Relaxed structures from a DFT study of Si on In's site in InAlP2 (P-4m2)

They can include metastable forms and reference structures, such as a clean host or a free molecule. Learned potentials proposed many of the starting structures, and made any amorphous part.

A periodic cell (Al12In11P24Si, charge +1), relaxed in r2SCAN:
48
Lattice="-4.0164 -8.0328 -5.6938 4.0164 -8.0328 5.6938 -8.0328 4.0164 5.6938" pbc="T T T"
Al -6.046 -6.069 -2.884
P -2.021 -12.002 -1.572
P -6.028 -8.042 -1.562
P -6.044 -4.051 -1.586
P -2.038 -4.067 -1.594
P -2.023 -8.038 -1.541
In -4.018 -12.028 0.004
In -4.037 -8.05 0.026
In -8.048 -4.036 0.002
In -4.037 -4.037 -0.015
P -0.025 -14.227 1.379
P -0.011 -1.848 1.384
P -8.018 -6.034 1.545
P -8.026 -2.016 1.53
P -4.027 -2.022 1.531
P -4.039 -10.057 1.601
P 0.021 -10.039 1.586
P -4.001 -6.028 1.553
P 0.036 -6.018 1.574
Al -10.036 -5.975 2.801
Al -6.007 -6.021 2.843
Al -1.987 -6.014 2.843
Al -10.049 -2.069 2.79
Al -6.027 -2.025 2.836
Al -2.017 -1.974 2.801
Al -6.063 -10.028 2.888
Al -2.004 -10.048 2.857
P -1.963 -8.026 4.136
P -6.019 -4.019 4.136
P -1.977 -3.985 4.102
P -6.025 -0.019 4.131
P -6.001 -8.018 4.15
P -6.203 -12.044 4.285
P 2.176 -8.028 4.301
In -8.021 -8.017 5.668
In -3.981 -8.028 5.693
In 0.011 -8.015 5.739
In -8.02 -4.016 5.695
In -3.996 -3.996 5.665
In -8.042 -0.011 5.655
In -4.02 -0.004 5.688
Si -8.031 4.008 5.688
P -4.015 -6.007 7.231
P -4.009 -2.006 7.246
P -0.049 -5.99 7.273
Al -5.982 -6.034 8.572
Al -2.067 -6.028 8.581
Al -5.976 -1.991 8.576

A periodic cell (Al12In11P24Si, atomic moments summing to 0.3 μB), relaxed in r2SCAN with forces of up to 0.15 eV/Å left:
48
Lattice="-4.0164 -8.0328 -5.6938 4.0164 -8.0328 5.6938 -8.0328 4.0164 5.6938" pbc="T T T"
Al -6.025 -6.072 -2.902
P -2.021 -11.997 -1.58
P -6.016 -8.041 -1.558
P -2.028 -8.044 -1.551
P -6.027 -4.055 -1.601
P -2.029 -4.069 -1.605
In -4.012 -12.034 0.004
In -4.028 -8.054 0.031
In -0.004 -8.035 0.013
In -8.043 -4.031 -0.022
In -4.027 -4.033 -0.028
In -0.023 -4.037 -0.021
P -0.02 -14.219 1.367
P -0.012 -1.85 1.358
P -8.021 -6.029 1.538
P -8.025 -2.021 1.529
P -4.025 -2.025 1.533
P -4.042 -10.062 1.611
P 0.029 -10.035 1.594
P -3.998 -6.022 1.554
P 0.047 -6.032 1.589
Al -10.056 -5.978 2.781
Al -6.013 -6.02 2.842
Al -1.983 -6.019 2.845
Al -10.059 -2.07 2.778
Al -6.03 -2.02 2.838
Al -1.998 -1.968 2.781
Al -6.074 -10.043 2.903
Al -1.998 -10.041 2.855
P -6.036 -4.018 4.14
P -1.967 -3.978 4.093
P -6.035 -0.013 4.138
P -6.015 -8.019 4.151
P -1.961 -8.026 4.151
P -6.212 -12.045 4.303
P 2.175 -8.028 4.307
In -8.032 -8.016 5.684
In -3.99 -8.024 5.691
In 0.022 -8.01 5.741
Si 4.014 -8.034 5.691
In -3.995 -4.001 5.65
In -4.02 -0.009 5.684
P -4.018 -6 7.232
P -4.01 -2.017 7.243
P -0.05 -5.988 7.288
Al -5.978 -6.021 8.589
Al -2.077 -6.013 8.593
Al -5.968 -2.003 8.597

A periodic cell (Al12In11P24Si, charge -1), relaxed in r2SCAN with forces of up to 0.14 eV/Å left:
48
Lattice="-4.0164 -8.0328 -5.6938 4.0164 -8.0328 5.6938 -8.0328 4.0164 5.6938" pbc="T T T"
Al -6.072 -6.047 -2.889
P -2.014 -12.03 -1.595
P -6.041 -8.036 -1.561
P -6.01 -4.039 -1.594
P -2.008 -4.047 -1.623
P -2.022 -8.036 -1.504
In -0.023 -12.068 -0.029
In -4.004 -12.044 -0.013
In -4.043 -8.046 0.026
In -0.002 -8.02 0.022
In -8.025 -4.034 -0.024
In -3.991 -4.016 -0.037
In -0.031 -3.978 -0.041
Si -11.039 -3.999 0.761
P -0.042 -14.138 1.484
P -0.021 -10.057 1.544
P -7.999 -6.038 1.548
P -4.018 -6.012 1.547
P -0.001 -5.984 1.543
P -8.003 -2.018 1.528
P -4.03 -1.996 1.512
P -0.005 -1.907 1.483
P -4.067 -10.065 1.591
Al -2.022 -10.043 2.837
Al -10.042 -5.955 2.795
Al -2.004 -6.017 2.83
Al -10.056 -2.101 2.768
Al -6.015 -2.004 2.831
Al -2.031 -1.98 2.797
Al -6.085 -10.064 2.906
Al 1.984 -9.974 2.893
Al 1.995 -6.091 2.897
Al -6.013 -6.027 2.854
P -1.995 -8.025 4.125
P -6.025 -4.01 4.142
P -2 -3.99 4.108
P -6.025 -0.004 4.145
P -6.015 -8.035 4.155
P 2.178 -8.032 4.225
P -6.181 -12.06 4.276
In 0.09 -8.013 5.621
In -3.986 -8.03 5.7
In -4 -4.012 5.687
In -4.019 -0.014 5.707
P -4.046 -6.021 7.24
P -0.071 -6.012 7.251
P -4.034 -2.015 7.253
Al -2.079 -6.013 8.579

A periodic cell (Al12In11P24Si, charge -1, atomic moments summing to 0.6 μB), relaxed in r2SCAN with forces of up to 0.16 eV/Å left:
48
Lattice="-4.0164 -8.0328 -5.6938 4.0164 -8.0328 5.6938 -8.0328 4.0164 5.6938" pbc="T T T"
Al -2.04 -6.063 -2.887
Al -6.032 -6.033 -2.86
P -2.001 -12.013 -1.573
P -6.016 -8.033 -1.56
P -2.022 -4.052 -1.571
P -6.041 -4.022 -1.554
P -2.009 -8.039 -1.549
In -4.004 -12.039 0.009
In -8.026 -8.031 -0.004
In -4.016 -8.047 0.027
Si -12.014 -3.999 0.031
In -8.056 -4.02 0.003
In -4.026 -4.022 0.003
In -0.005 -4.032 0.005
P -0.05 -14.187 1.433
P -0.022 -1.863 1.397
P -4.014 -10.054 1.602
P 0.048 -10.03 1.607
P -8.013 -6.027 1.555
P -3.987 -6.025 1.568
P 0.066 -6.042 1.602
P -8.04 -2.008 1.556
P -4.028 -2.016 1.557
Al -10.05 -5.988 2.796
Al -1.999 -1.977 2.8
Al -6.034 -10.058 2.9
Al -1.981 -10.036 2.872
Al -6.003 -6.031 2.856
Al -1.968 -6.025 2.858
Al -6.033 -2.013 2.851
P -6.014 -4.021 4.141
P -1.972 -3.991 4.105
P -6.027 -0.006 4.143
P -6.001 -8.033 4.159
P -1.942 -8.028 4.157
P -6.175 -12.06 4.261
P 2.229 -8.039 4.297
In -8.018 -8.026 5.706
In -3.965 -8.03 5.702
In 0.083 -8.018 5.738
In -8.012 -4.023 5.713
In -3.983 -4.009 5.678
P -3.991 -6.013 7.249
P -0.024 -5.998 7.276
P -3.984 -2.006 7.25
Al -5.947 -6.016 8.601
Al -2.022 -6.011 8.582
Al -5.941 -2.021 8.601

A periodic cell (Al24In23P48Si, charge +1), relaxed in r2SCAN:
96
Lattice="0 8.0328 11.3876 8.0328 -12.0491 0 8.0328 12.0491 0" pbc="T T T"
In 4.023 -4.022 0
In 12.036 -4.021 -0.001
In 3.998 0.004 0.03
In 8.029 0.01 0.014
In 12.059 0.002 0.027
In 4.021 4.027 0.006
In 8.029 4.048 0.009
In 12.041 4.029 0.005
Si 8.031 12.045 0.007
P 8.026 -10.223 1.405
P 8.027 10.214 1.403
P 8.029 -6.066 1.538
P 4.024 -2.013 1.548
P 8.029 -2.022 1.541
P 12.033 -2.013 1.548
P 8.028 6.081 1.55
P 4.021 2.017 1.553
P 8.03 2.033 1.562
P 12.037 2.015 1.551
P 4.012 6.029 1.556
P 12.045 6.029 1.557
Al 6.024 -6.038 2.839
Al 10.031 -6.04 2.84
Al 6.031 -2.01 2.849
Al 10.025 -2.011 2.85
Al 2.01 1.955 2.816
Al 14.043 1.955 2.821
Al 6.019 6.047 2.848
Al 10.035 6.048 2.848
Al 6.011 10.09 2.812
Al 10.043 10.094 2.81
Al 6.022 2.02 2.866
Al 10.034 2.02 2.866
P 6.023 -4.027 4.134
P 10.037 -4.027 4.135
P 6.022 -0.002 4.146
P 10.038 -0.004 4.147
P 1.98 3.979 4.103
P 14.076 3.982 4.104
P 6.045 8.077 4.112
P 10.017 8.08 4.109
P 2.015 -0.005 4.165
P 14.046 -0.011 4.166
P 6.014 4.043 4.152
P 10.044 4.042 4.151
In 8.029 -4.015 5.685
In 4.037 -0.011 5.724
In 8.029 0.008 5.697
In 12.021 -0.013 5.725
In 3.984 4.023 5.691
In 8.03 4.029 5.699
In 12.072 4.022 5.692
In 16.061 4.006 5.685
In 8.032 8.045 5.693
In 4.02 8.05 5.676
In 12.04 8.051 5.675
In 8.031 12.046 5.71
P 8.027 -6.023 7.234
P 8.027 -2.014 7.244
P 4.008 2.017 7.246
P 8.028 2.013 7.242
P 12.048 2.015 7.247
P 8.027 6.039 7.246
P 8.03 14.062 7.245
P 3.978 6.054 7.259
P 12.081 6.054 7.26
P 3.985 10.013 7.288
P 8.03 10.037 7.257
P 12.074 10.014 7.287
Al 6.02 2.015 8.536
Al 10.034 2.018 8.534
Al 6.009 6.03 8.539
Al 10.045 6.029 8.536
Al 6.02 14.055 8.539
Al 10.035 14.054 8.541
Al 6.064 -2.007 8.582
Al 9.991 -2.005 8.579
Al 1.959 6.028 8.571
Al 14.095 6.031 8.573
Al 6.016 10.044 8.554
Al 10.042 10.045 8.554
P 6.016 0.007 9.84
P 10.047 0.009 9.838
P 2.015 4.016 9.835
P 6.019 4.019 9.829
P 10.04 4.021 9.829
P 14.044 4.017 9.833
P 5.995 8.034 9.846
P 10.061 8.033 9.844
P 6.023 12.055 9.842
P 10.037 12.054 9.844
P 1.834 8.035 9.994
P 14.229 8.035 10.001
In 8.031 -0.032 11.363
In 8.03 3.997 11.379
In 8.029 16.101 11.355

A periodic cell (Al24In23P48Si, charge -1), relaxed in r2SCAN:
96
Lattice="0 8.0328 11.3876 8.0328 -12.0491 0 8.0328 12.0491 0" pbc="T T T"
In 4.02 -4.02 0.005
In 8.025 -4.034 0.001
In 12.044 -3.994 0.001
In 4.007 0 0.01
In 4.019 4.028 0.007
In 8.021 4.045 0.001
In 12.046 4.001 0.001
Si 1.014 0.008 0.778
P 8 -10.134 1.501
P 8.019 -6.071 1.536
P 4.041 -2.022 1.547
P 8.024 -2.012 1.544
P 12.022 -1.975 1.528
P 4.045 2.027 1.543
P 8.022 2.021 1.546
P 12.019 1.97 1.521
P 4.003 6.041 1.548
P 12.037 6.014 1.547
P 8.017 6.081 1.536
P 8.012 10.141 1.503
Al 6.013 -6.037 2.843
Al 10.026 -6.044 2.848
Al 10.032 -2.004 2.836
Al 1.998 1.927 2.783
Al 10.032 2 2.835
Al 14.015 1.97 2.814
Al 6.01 6.048 2.844
Al 10.026 6.044 2.845
Al 5.989 10.079 2.815
Al 10.034 10.111 2.797
Al 6.025 -2.019 2.853
Al 6.021 2.028 2.856
P 6.024 -4.03 4.148
P 10.036 -4.02 4.13
P 6.009 0.005 4.142
P 10.024 -0.004 4.149
P 2.005 3.982 4.113
P 10.034 4.017 4.125
P 14.055 3.986 4.112
P 6.02 8.067 4.125
P 10.036 8.065 4.11
P 2.007 0 4.18
P 14.04 -0.004 4.166
P 6.01 4.043 4.156
In 8.033 -8.027 5.671
In 8.036 -4.02 5.704
In 4.01 -0.007 5.722
In 8.013 -0.012 5.703
In 12.022 -0.021 5.718
In 3.979 4.043 5.7
In 8.032 4.023 5.689
In 12.048 4.024 5.683
In 4.008 8.039 5.695
In 8.038 8.043 5.67
In 12.023 8.035 5.685
In 8.034 12.052 5.71
P 8.004 -6.035 7.233
P 8.002 -2.013 7.247
P 4.003 2.025 7.242
P 8.02 2.01 7.239
P 12.032 2.01 7.239
P 8.013 6.032 7.228
P 12.036 6.028 7.233
P 8.008 10.034 7.242
P 8.019 14.072 7.239
P 3.97 6.049 7.279
P 3.965 10.018 7.288
P 12.039 10.026 7.251
Al 6.009 1.996 8.538
Al 10.024 2.012 8.54
Al 6.008 6.031 8.536
Al 10.025 6.036 8.525
Al 6.005 10.037 8.543
Al 10.023 10.033 8.534
Al 6.01 14.079 8.533
Al 10.024 14.062 8.54
Al 6.003 -2.12 8.588
Al 9.968 -2.032 8.592
Al 1.935 6.048 8.582
Al 14.035 6.127 8.572
P 5.999 -0.03 9.806
P 10.033 0.003 9.844
P 2.003 4.02 9.844
P 6.02 4.012 9.827
P 10.03 4.023 9.831
P 14.029 4.049 9.807
P 6.027 8.034 9.832
P 10.057 8.031 9.834
P 6.015 12.063 9.825
P 10.03 12.05 9.832
P 14.275 8.022 9.922
P 1.854 8.031 9.975
In 12.175 8.028 11.279
In 7.997 -0.057 11.359
In 8.045 8.038 11.378
In 7.998 16.134 11.356

A periodic cell (Al24In23P48Si, atomic moments summing to 0.3 μB), relaxed in r2SCAN:
96
Lattice="0 8.0328 11.3876 8.0328 -12.0491 0 8.0328 12.0491 0" pbc="T T T"
In 12.04 -4.02 -0.001
Si 0.021 0.003 0.022
In 3.981 0.004 0.002
In 8.033 0.01 0.016
In 12.084 0.004 0.043
In 4.017 4.024 0.003
In 12.045 4.029 0.009
In 8.034 4.053 0.011
P 8.004 -10.218 1.434
P 8.01 10.217 1.42
P 8.028 -6.071 1.54
P 4.011 -2.004 1.543
P 8.024 -2.026 1.542
P 4.006 2.008 1.546
P 8.028 6.088 1.548
P 12.027 -2.019 1.553
P 8.025 2.034 1.56
P 12.029 2.023 1.56
P 4.008 6.028 1.555
P 12.043 6.033 1.556
Al 6.024 -6.038 2.84
Al 10.031 -6.039 2.841
Al 6.022 -2.009 2.841
Al 1.997 1.957 2.815
Al 14.044 1.969 2.819
Al 6.02 6.05 2.843
Al 10.035 6.046 2.847
Al 6.013 10.084 2.805
Al 10.031 10.091 2.807
Al 10.023 -2.013 2.851
Al 6.014 2.015 2.85
Al 10.031 2.02 2.866
P 6.028 -4.023 4.13
P 10.04 -4.029 4.141
P 6.024 -0.002 4.139
P 10.044 -0.004 4.146
P 14.047 -0.008 4.147
P 1.984 3.978 4.101
P 6.025 4.036 4.133
P 14.061 3.987 4.109
P 6.035 8.075 4.113
P 10.019 8.076 4.108
P 2.02 -0.008 4.162
P 10.047 4.04 4.154
In 8.034 -4.016 5.696
In 4.042 -0.015 5.725
In 8.034 0.009 5.697
In 12.04 -0.007 5.723
In 4 4.013 5.679
In 8.031 4.032 5.7
In 12.075 4.04 5.711
In 16.058 4.008 5.68
In 4.024 8.041 5.695
In 8.029 8.046 5.688
In 12.044 8.051 5.675
In 8.027 12.046 5.699
P 8.026 -6.031 7.233
P 8.027 -2.007 7.242
P 4.003 2.012 7.246
P 8.022 2.015 7.242
P 8.027 6.043 7.247
P 8.023 14.059 7.24
P 12.04 2.021 7.25
P 3.983 6.027 7.25
P 12.077 6.069 7.277
P 3.989 10.023 7.28
P 8.03 10.038 7.254
P 12.077 10.011 7.289
Al 6.016 2.012 8.535
Al 10.031 2.011 8.534
Al 1.973 6.033 8.546
Al 6.008 6.025 8.532
Al 10.045 6.037 8.542
Al 6.016 10.045 8.547
Al 6.017 14.055 8.536
Al 10.03 14.057 8.536
Al 6.071 -2.012 8.584
Al 10.003 -2.019 8.559
Al 14.102 6.034 8.577
Al 10.044 10.043 8.552
P 6.019 0.005 9.84
P 10.044 -0.004 9.828
P 2.015 4.021 9.822
P 6.02 4.016 9.828
P 10.042 4.019 9.823
P 14.049 4.015 9.833
P 6.002 8.032 9.838
P 6.024 12.054 9.84
P 10.041 12.055 9.839
P 1.832 8.025 9.942
P 10.072 8.038 9.854
P 14.243 8.031 10.001
In 8.037 -0.048 11.375
In 4.018 4.017 11.385
In 8.034 3.991 11.38
In 8.036 16.119 11.361

A periodic cell (Al12In11P24Si, charge -1), relaxed in r2SCAN:
48
Lattice="-4.0164 -8.0328 -5.6938 4.0164 -8.0328 5.6938 -8.0328 4.0164 5.6938" pbc="T T T"
Al -6.026 -6.096 -2.93
P -2.033 -12.036 -1.622
P -6.024 -8.072 -1.596
P -2.037 -8.079 -1.592
P -6.014 -4.081 -1.629
P -2.021 -4.099 -1.641
In -8.043 -4.057 -0.06
In -4.012 -4.06 -0.054
In -0.023 -12.05 -0.025
In -4.034 -8.082 -0.002
In -0.014 -8.066 -0.021
P -0.033 -14.233 1.345
P -0.022 -1.901 1.337
P -8.036 -6.059 1.498
P -4.011 -6.054 1.527
P -8.039 -2.055 1.501
P -4.031 -2.052 1.51
P -4.05 -10.09 1.584
P 0.016 -10.046 1.572
P 0.026 -6.08 1.564
Al -10.068 -6.015 2.748
Al -10.07 -2.101 2.749
Al -2.005 -10.068 2.829
Al -6.035 -6.055 2.806
Al -1.997 -6.059 2.821
Al -6.044 -2.051 2.803
Al -2.001 -2.006 2.754
Al -6.093 -10.077 2.872
P -2.001 -8.059 4.129
P -6.05 -8.05 4.114
P -6.052 -4.052 4.096
P -1.983 -4.017 4.068
P -6.048 -0.048 4.099
P -6.213 -12.076 4.26
P 2.158 -8.055 4.268
In -4.02 -4.038 5.621
In -4.032 -0.043 5.646
In -4.034 -8.055 5.665
In 0 -8.047 5.701
In 0 -4.038 5.672
In -8.055 -0.064 5.656
Si -8.032 3.982 5.669
P -4.034 -6.033 7.209
P -4.025 -2.048 7.211
P -0.053 -6.03 7.262
Al -5.986 -6.044 8.569
Al -2.091 -6.045 8.562
Al -5.983 -2.043 8.565

A periodic cell (Al12In11P24Si, charge +1), relaxed in HSE06 with forces of up to 0.12 eV/Å left:
48
Lattice="-4.0164 -8.0328 -5.6938 4.0164 -8.0328 5.6938 -8.0328 4.0164 5.6938" pbc="T T T"
Al -6.044 -6.08 -2.892
P -2.029 -11.995 -1.565
P -6.04 -4.057 -1.599
P -2.042 -4.068 -1.583
P -6.021 -8.042 -1.549
P -2.018 -8.043 -1.535
In -4.027 -12.028 0.004
In -4.028 -8.052 0.029
In 0.008 -8.033 0.011
In -8.041 -4.035 -0.007
In -4.043 -4.038 -0.017
P -0.008 -14.214 1.387
P -0.003 -1.844 1.363
P -8.018 -6.03 1.538
P -4.003 -6.027 1.55
P -8.023 -2.019 1.521
P -4.029 -2.026 1.528
P -4.048 -10.059 1.601
P 0.021 -10.054 1.574
P 0.044 -6.016 1.576
Al -10.039 -5.975 2.796
Al -6.009 -6.019 2.847
Al -1.986 -6.017 2.843
Al -10.037 -2.069 2.801
Al -6.028 -2.02 2.842
Al -2.01 -1.961 2.787
Al -6.069 -10.039 2.9
Al -2.005 -10.044 2.853
P -1.95 -8.027 4.146
P -6.025 -4.016 4.147
P -1.974 -3.975 4.09
P -6.028 -0.011 4.141
P -5.999 -8.021 4.154
P -6.209 -12.052 4.31
P 2.158 -8.034 4.29
In -8.024 -8.028 5.661
In -3.976 -8.029 5.69
In 0.02 -8.015 5.747
Si 3.993 -8.022 5.688
In -3.988 -3.998 5.658
In -8.045 -0.012 5.658
In -4.019 -0.005 5.69
P -4.018 -6.006 7.221
P -4.007 -2.013 7.238
P -0.053 -5.986 7.271
Al -5.985 -6.042 8.569
Al -2.071 -6.022 8.582
Al -5.969 -1.986 8.583

A periodic cell (Al12In11P24Si, net moment 1 μB), relaxed in HSE06:
48
Lattice="-4.0164 -8.0328 -5.6938 4.0164 -8.0328 5.6938 -8.0328 4.0164 5.6938" pbc="T T T"
Al -6.03 -6.066 -2.894
P -2.022 -12.004 -1.579
P -6.023 -8.04 -1.558
P -6.029 -4.051 -1.588
P -2.025 -4.067 -1.597
P -2.02 -8.042 -1.545
In -4.011 -12.033 0.005
In -4.029 -8.051 0.024
In 0.006 -8.034 0.012
In -8.044 -4.03 -0.011
In -4.022 -4.031 -0.021
P -0.021 -14.211 1.375
P -0.01 -1.859 1.371
P -8.021 -6.03 1.534
P -4 -6.025 1.547
P -8.027 -2.018 1.526
P -4.023 -2.02 1.531
P -4.038 -10.057 1.601
P 0.026 -10.035 1.586
P 0.037 -6.028 1.578
Al -10.048 -5.978 2.791
Al -6.014 -6.021 2.841
Al -1.986 -6.021 2.846
Al -10.054 -2.07 2.787
Al -6.03 -2.022 2.836
Al -2.002 -1.973 2.792
Al -6.072 -10.036 2.895
Al -1.997 -10.043 2.856
P -6.031 -4.019 4.139
P -1.975 -3.985 4.106
P -6.031 -0.017 4.135
P -6.019 -8.017 4.152
P -1.972 -8.027 4.154
P -6.2 -12.044 4.291
P 2.17 -8.026 4.299
In -8.034 -8.016 5.681
In -3.999 -8.026 5.693
In 0.017 -8.015 5.736
In -4.002 -4 5.66
In -8.044 -0.016 5.669
In -4.022 -0.006 5.684
Si -8.028 4.013 5.693
P -4.018 -6.005 7.229
P -4.011 -2.009 7.238
P -0.046 -5.993 7.277
Al -5.978 -6.025 8.585
Al -2.074 -6.02 8.587
Al -5.973 -2.001 8.586

A periodic cell (Al12In11P24Si, charge -1), relaxed in HSE06:
48
Lattice="-4.0164 -8.0328 -5.6938 4.0164 -8.0328 5.6938 -8.0328 4.0164 5.6938" pbc="T T T"
Al -6.071 -6.048 -2.891
P -2.024 -12.046 -1.599
P -6.037 -8.033 -1.552
P -6.007 -4.04 -1.59
P -2.012 -4.031 -1.629
P -2.018 -8.037 -1.507
In -0.039 -3.97 -0.05
In -0.037 -12.076 -0.037
In -8.032 -8.044 0.02
In -4.035 -8.047 0.027
In -0.004 -8.022 0.027
In -8.025 -4.032 -0.023
In -3.987 -4.012 -0.04
Si -11.022 -3.998 0.765
P -0.041 -14.14 1.478
P -0.019 -10.067 1.536
P -8.005 -6.029 1.549
P -4.02 -6.011 1.542
P -0.001 -5.975 1.532
P -8.002 -2.024 1.53
P -4.028 -1.988 1.503
P -0.007 -1.904 1.473
P -4.07 -10.068 1.585
Al -2.021 -10.044 2.835
Al -10.05 -5.963 2.799
Al -2.003 -6.018 2.83
Al -10.057 -2.096 2.771
Al -6.011 -2 2.835
Al -2.03 -1.975 2.797
Al -6.088 -10.064 2.905
Al 1.975 -9.952 2.9
Al 1.982 -6.112 2.904
Al -6.016 -6.027 2.858
P -1.994 -8.027 4.132
P -6.027 -4.008 4.15
P -1.999 -3.989 4.11
P -6.017 -8.037 4.164
P 2.199 -8.031 4.245
P -6.02 0.002 4.154
P -6.169 -12.063 4.273
In 0.101 -8.012 5.61
In -3.987 -8.031 5.703
In -3.999 -4.012 5.689
In 0.01 -4.016 5.68
P -4.055 -6.019 7.24
P -0.068 -6.021 7.239
P -4.045 -2.018 7.255
Al -2.076 -6.014 8.572

A periodic cell (Al12In11P24Si, charge -1, net moment 2 μB), relaxed in HSE06:
48
Lattice="-4.0164 -8.0328 -5.6938 4.0164 -8.0328 5.6938 -8.0328 4.0164 5.6938" pbc="T T T"
Si -4.004 -8.018 -5.676
Al -2.055 -6.064 -2.899
Al -6.048 -6.038 -2.876
P -2.019 -12.015 -1.577
P -6.025 -8.033 -1.564
P -2.018 -8.038 -1.555
P -2.035 -4.055 -1.575
P -6.056 -4.024 -1.567
In -0.004 -12.05 -0.001
In -4.025 -8.048 0.011
In 0.005 -8.042 0.011
In -8.07 -4.018 -0.015
In -4.043 -4.023 -0.015
In -0.019 -4.024 -0.011
P -0.064 -14.185 1.421
P -0.03 -1.868 1.387
P -8.029 -6.023 1.535
P -4.006 -6.026 1.546
P -8.055 -2.01 1.536
P -4.039 -2.02 1.538
P -4.029 -10.056 1.58
P 0.038 -10.039 1.59
P 0.051 -6.036 1.581
Al -10.063 -5.989 2.789
Al -6.02 -6.034 2.846
Al -1.985 -6.028 2.842
Al -6.047 -2.014 2.837
Al -2.009 -1.975 2.786
Al -6.047 -10.061 2.888
Al -1.997 -10.035 2.857
P -6.032 -4.022 4.135
P -1.987 -3.992 4.093
P -6.039 -0.006 4.137
P -6.183 -12.061 4.25
P -6.014 -8.036 4.156
P -1.949 -8.027 4.153
P 2.202 -8.038 4.28
In -3.978 -8.03 5.688
In 0.074 -8.02 5.727
In -3.997 -4.013 5.662
In -0.006 -4.008 5.689
In -4.022 0.002 5.679
P -4.004 -6.014 7.229
P -3.997 -2.012 7.228
P -0.04 -6.001 7.256
Al -5.959 -6.019 8.591
Al -2.036 -6.01 8.571
Al -5.954 -2.021 8.587

A periodic cell (Al12In11P24Si, charge -1), relaxed in HSE06:
48
Lattice="-4.0164 -8.0328 -5.6938 4.0164 -8.0328 5.6938 -8.0328 4.0164 5.6938" pbc="T T T"
Al -6.009 -6.062 -2.897
P -2.015 -12.005 -1.591
P -6.009 -8.04 -1.558
P -2.027 -8.045 -1.559
P -2.011 -4.064 -1.606
P -6.012 -4.046 -1.594
In -4 -12.041 0.002
In -0.008 -12.031 0
In -4.02 -8.048 0.029
In -0.011 -8.034 0.021
Si -12.039 -4.019 0.002
In -8.044 -4.02 -0.022
In -4.009 -4.025 -0.027
In -0.015 -4.036 -0.008
P -0.018 -14.195 1.379
P -0.013 -1.872 1.369
P -8.028 -6.024 1.529
P -8.026 -2.02 1.532
P -4.018 -2.018 1.536
P -4.037 -10.062 1.604
P 0.029 -10.029 1.594
P -4 -6.017 1.55
P 0.039 -6.037 1.589
Al -10.062 -5.982 2.782
Al -6.021 -6.02 2.836
Al -1.984 -6.027 2.85
Al -10.062 -2.066 2.782
Al -6.03 -2.018 2.838
Al -1.988 -1.976 2.789
Al -6.079 -10.049 2.897
Al -1.991 -10.038 2.854
P -6.037 -8.019 4.144
P -6.049 -4.019 4.136
P -1.973 -3.988 4.105
P -6.037 -0.014 4.14
P -1.983 -8.03 4.162
P -6.195 -12.045 4.284
P 2.162 -8.026 4.294
In -4.019 -8.022 5.692
In 0.018 -8.016 5.728
In -4.013 -4.01 5.651
In -4.018 -0.01 5.679
P -4.018 -6.001 7.238
P -4.016 -2.018 7.235
P -0.035 -5.998 7.286
Al -5.973 -6.013 8.596
Al -2.073 -6.011 8.591
Al -5.971 -2.013 8.596

A periodic cell (Al12In11P24Si, charge +1), relaxed in DD-RSH-CAM with forces of up to 0.13 eV/Å left:
48
Lattice="-4.0164 -8.0328 -5.6938 4.0164 -8.0328 5.6938 -8.0328 4.0164 5.6938" pbc="T T T"
Al -6.043 -6.081 -2.895
P -2.03 -11.992 -1.572
P -6.02 -8.042 -1.555
P -6.039 -4.058 -1.607
P -2.042 -4.07 -1.59
P -2.019 -8.043 -1.541
In -4.026 -12.028 0.004
In -4.029 -8.054 0.031
In 0.007 -8.033 0.012
In -8.041 -4.035 -0.008
In -4.044 -4.038 -0.018
P -0.008 -14.218 1.386
P -0.003 -1.841 1.362
P -8.018 -6.03 1.543
P -8.023 -2.019 1.526
P -4.03 -2.027 1.534
P -4.05 -10.061 1.609
P 0.023 -10.055 1.582
P -4.003 -6.027 1.556
P 0.046 -6.016 1.584
Al -10.04 -5.974 2.794
Al -6.009 -6.019 2.848
Al -1.985 -6.016 2.843
Al -10.039 -2.07 2.798
Al -6.028 -2.02 2.842
Al -2.008 -1.959 2.784
Al -6.071 -10.041 2.904
Al -2.005 -10.045 2.853
P -5.998 -8.02 4.149
P -1.949 -8.027 4.139
P -6.025 -4.016 4.142
P -1.972 -3.972 4.081
P -6.028 -0.011 4.135
P -6.212 -12.052 4.31
P 2.16 -8.034 4.29
In -8.025 -8.028 5.662
In -3.975 -8.028 5.689
In 0.021 -8.014 5.748
Si 3.992 -8.022 5.688
In -3.987 -3.998 5.656
In -8.046 -0.012 5.658
In -4.019 -0.005 5.689
P -4.018 -6.005 7.227
P -4.008 -2.014 7.244
P -0.056 -5.985 7.279
Al -5.984 -6.041 8.572
Al -2.073 -6.021 8.586
Al -5.968 -1.987 8.587

A periodic cell (Al12In11P24Si, net moment 1 μB), relaxed in DD-RSH-CAM:
48
Lattice="-4.0164 -8.0328 -5.6938 4.0164 -8.0328 5.6938 -8.0328 4.0164 5.6938" pbc="T T T"
Al -6.029 -6.068 -2.895
P -2.022 -12.002 -1.586
P -6.021 -8.04 -1.563
P -6.03 -4.052 -1.596
P -2.026 -4.068 -1.604
P -2.021 -8.042 -1.55
In -4.011 -12.033 0.006
In -4.029 -8.052 0.026
In 0.005 -8.034 0.013
In -8.044 -4.03 -0.012
In -4.024 -4.031 -0.022
P -0.021 -14.217 1.377
P -0.011 -1.855 1.373
P -8.021 -6.03 1.539
P -8.026 -2.019 1.531
P -4.023 -2.021 1.536
P -4.04 -10.059 1.61
P 0.028 -10.038 1.593
P -4 -6.025 1.553
P 0.038 -6.025 1.585
Al -10.049 -5.976 2.789
Al -6.014 -6.02 2.841
Al -1.986 -6.02 2.847
Al -10.055 -2.071 2.785
Al -6.03 -2.022 2.837
Al -2.001 -1.972 2.791
Al -6.074 -10.038 2.898
Al -1.997 -10.043 2.856
P -6.018 -8.017 4.147
P -1.969 -8.027 4.147
P -6.032 -4.019 4.134
P -1.973 -3.983 4.097
P -6.031 -0.016 4.13
P -6.204 -12.044 4.29
P 2.172 -8.026 4.297
In -8.033 -8.019 5.68
In -3.997 -8.025 5.694
In 0.019 -8.014 5.737
In -4.001 -4 5.658
In -8.045 -0.015 5.668
In -4.021 -0.007 5.684
Si -8.029 4.012 5.692
P -4.018 -6.004 7.234
P -4.011 -2.011 7.243
P -0.048 -5.992 7.285
Al -5.976 -6.024 8.587
Al -2.076 -6.018 8.59
Al -5.972 -2.002 8.588
